Formula & Case & Method & Remark & ν̃_harm of the band's lowest-wavenumber component [cm^-1] & Harmonic wavenumber of the highest mode in the band [cm^-1] \\
\hline
a-SiO₂ with 4.1 surface OH sites per nm² & band of the Si-O stretch of OH bonded to Si (mixed with the motion of the slab's own bonds; bend of OH bonded to Si; the higher in wavenumber of 2 such; 3 modes per cell) at the reacting site after the step O-H* + O-MoCl4* → (O)2MoCl3* + HCl (earlier: MoCl5 binds at O-H and loses Cl as HCl), 1.5 nm² cell & r²SCAN+rVV10 & such values missed their lab check in r2SCAN+rVV10; one small patch, and a learned potential made the glass; the product may have lower forms & 977 & 998 \\
(110)-oriented silicon with hydrogen surface termination outside the reaction site & band of the bend of SiH bonded to three Si (4 modes per cell) at the reacting site after the step Cl* + H* → HCl(g) (at two bonded surface atoms (Ge-Cl and Ge-H)), 1.3 nm² cell & r²SCAN+rVV10 & the product may have lower forms & 618 & 635 \\